Computed values

amorphous indium gallium zinc oxide with an atomic ratio of In:Ga:Zn = 4:1:1, defectless | LAK ΔSCF on r²SCAN geometries (remark: such values missed their lab check; a learned potential made the glass) | change in the mean binding-energy difference O 1s less Ga 2p (relative to crystalline β-Ga2O3, mean over 7 quenched samples) -0.43 eV | change in the mean binding-energy difference O 1s less Ga 2p (relative to crystalline β-Ga2O3, lowest of 7 quenched samples) -0.53 eV | change in the mean binding-energy difference O 1s less Ga 2p (relative to crystalline β-Ga2O3, highest of 7 quenched samples) -0.27 eV | scatter (1σ) of the change in the mean binding-energy difference O 1s less Ga 2p (over 7 quenched samples) 0.09 eV | change in the mean binding-energy difference O 1s less In 3d (relative to crystalline In2O3, mean over 7 quenched samples) 0.00 eV | change in the mean binding-energy difference O 1s less In 3d (relative to crystalline In2O3, lowest of 7 quenched samples) -0.07 eV